First-principles data

[HSE06 hybrid DFT] Ti4Co5Ag in P4/mmm, #123: density of states within about 0.2 eV of the Fermi energy = 0.438 states/eV per atom
[v2-sregTM] Mg4TiPt5(110) slab in P4/mmm, #123, t_film = 8.3 Å: electron work function = 4.24 eV
[HSE06 hybrid DFT] Sc2Se3(010) slab in Fddd, #70, t_film = 10.7 Å: surface energy σ = 0.43 J m-2
[r2SCAN meta-GGA] NaLiMnBr4 in I-4, #82 (remark: doubtful: two programs disagree under PBEsol): electron band mass = 4.10 m_e
[DFT-LDA] Ta2Sn3S2Se8 in P3m1, #156, substitutional bromine impurity at the sulfur site (Br_S) (next to 3 Ta), on 1 of 6 sublattice sites: density of states within about 0.4 eV of the Fermi energy = 0.301 states/eV per atom
[DFT-LDA] ZrNi5Si in P4/mmm, #123: density of states within about 0.4 eV of the Fermi energy = 0.343 states/eV per atom
[HSEsol] SrGeV2O8 in C2/m, (100) surface, 12.6 Å film: theoretical minimum direct energy gap = 2.594 eV
[HSE06 hybrid DFT] LaPtSbO6(11-20) slab in P312, #149, t_film = 10.5 Å: ionization potential (IP) = 6.93 eV